Computed values

Bi2FeAlO6 in R3 by PBE => mean atomic volume 12.3 Å³/atom
ordered Mg₀.₇₅Zn₀.₂₅O in R3̄m, rhombohedral by PBEsol => mean atomic volume 9.4 Å³/atom